crystal  space group  case  functional  remark  result
AuYSi  P-6m2  -  PBEsol  doubtful: it relaxed to a cell whose proportions differ from the given one's by over 8%  density of states within about 0.4 eV of the Fermi level 0.511 states/eV per atom
FeB  Cmcm  Zn at the Fe position, site fraction 1/12  PBEsol  -  density of states within about 0.4 eV of the Fermi level 0.690 states/eV per atom; spin polarisation near the Fermi level -40.80 %; net spin moment of the cell 9.088 μB; largest spin moment on one atom 1.075 μB
CaGeO3 perovskite  Pnma  In at the Ge position, site fraction 1/8  r2SCAN  -  lattice constant a 5.365 Å; lattice constant b 7.539 Å; lattice constant c 5.321 Å; mean distance from the doped site to its 6 nearest neighbours 2.089 Å; change in volume per atom 3.900 %
Mg3CdAsSe2I  P1  -  SCAN0  -  theoretical band gap 3.28 eV
TaTiCo4Al10  C2/m  -  HISS  doubtful: the cell and its end members may not have kept one structure  energy of mixing from TiCo2Al5 and TaCo2Al5 in the P2/m structure 0.311 meV/atom
ordered W0.4Mo0.6S0.4Se1.6  -  two-dimensional structure  r2SCAN+D3(BJ)-ATM  -  electron affinity 3.93 eV
Al2Ga5As7  Imm2  Ge at the Ga position (site 3 of 3), site fraction 1/10  r2SCAN+rVV10  doubtful  substitution energy 1.66 eV
In6YLa  P4/mmm  -  vdW-DF3-opt2  -  density of states within about 0.4 eV of the Fermi level 0.479 states/eV per atom
Cu4Au  Immm  neutral Cu-site vacancy (next to 1 Au and 11 Cu), supercell of 35 atoms, under copper-rich conditions  r2SCAN+SOC  doubtful: it includes the strain energy of another functional's geometry  formation energy 1.16 eV
MoB  I41/amd  (100) surface, 6.2 Å film  r2SCAN  -  mean distance to the nearest neighbour 2.035 Å; distance between the film's outermost nuclei 4.604 Å; shortest distance between two atoms 1.793 Å
As7P5Te12  Cm  -  SevenNet-0+D3(BJ) (machine-learned potential)  doubtful: it relaxed to a cell whose proportions differ from the given one's by over 8%  highest zone-centre vibration of the computed cell 291.6 cm⁻¹
BaBF5  Pmn21  (100) surface, 7.4 Å film  r2SCAN  -  ionization potential 8.32 eV
Ti3MoRu2  P4/mmm  (101) surface, 11.6 Å film  PBEsol  -  work function 3.86 eV
CuPt4Fe3  P4/mmm  -  PBEsol  -  lattice constant a 2.700 Å; lattice constant c 14.66 Å
ordered Sr0.5Ca0.5S2  P4/nbm  -  HSE06  -  theoretical band gap 2.31 eV
Mo2TiWS8  Imm2  neutral Mo-site vacancy, 24-atom host supercell  rVV10  doubtful: the cell, or its vacuum, may be too small for this result  density of states within about 0.4 eV of the Fermi level 0.479 states/eV per atom